crystal, symmetry, system, method, remark, result
As3InPd4Sr2, "C222, orthorhombic", "La_Sr, substituted fraction x = 1/6", r2SCAN+D3(BJ)-ATM, -, substitution energy -0.8 eV
Pd2SSeTe2, -, "B_Se in a sheet, substituted fraction x = 1/4", r2SCAN-L, doubtful, work function 6.1 eV